Simulation summary

- Pnma YCrO3(100) on F-43m GaSb(110): r²SCAN+rVV10 ideal work of separation 0.799 J m-2, shortest interatomic distance across the interface 1.84 Å, interface dipole Δ -0.313 eV
- Mn5Si3 on Ge(110): r²SCAN with HSE06 band edges n-type Schottky barrier height 0.478 eV, p-type Schottky barrier height 0.175 eV